Calculations on thortveitite (Sc2Si2O7) (space group C2/m) (+1% biaxial strain in the (001) plane) with DFT (LDA) yield a calculated smallest direct gap of 4.344 eV.
Calculations on B2 NiZn with DFT-PBE yield a density of states within about 0.2 eV of the Fermi level of 0.598 states/eV per atom and a mean Fermi velocity of 4.424 10⁵ m/s.